DFT results

We ran PBEsol on the (110) surface of Ti4Ag3 (I4/mmm) (4.1 Å film) and found that its electron work function is 3.93 eV.